Calculated properties

Q: What does MACE-MPA-0 (machine-learned potential) give for Cu6S5Se (P3m1, #156)?
A: The shear modulus (VRH average) is 19.72 GPa, the E_VRH is 54.17 GPa, the C11 is 97.82 GPa, the C12 is 61.13 GPa, the C13 is 52.42 GPa and the C33 is 116.2 GPa.